Calculated properties

| Formula | Symmetry | Case | Functional | Remark | Result |
|---|---|---|---|---|---|
| Co5Pt7 intermetallic | Cm, monoclinic | (311) surface plane, terminated by Co5Pt7 over Co5Pt7 | DFT-r2SCAN | - | work function 5.2 eV |
| Au5Sn | R32 | (10-11) surface, ending in Sn over Au | DFT-r2SCAN | - | work function 4.5 eV |
| MgSiP2 | Pna21 | self-trapped hole | DFT-r2SCAN | no self-trapped carrier was found | E_ST 0.00 eV |
| Pd5TlAs (palladium thallium arsenide) | P4/mmm, tetragonal | (001) surface plane, terminated by PdTl over 2 Pd | DFT-r2SCAN | - | work function 4.1 eV |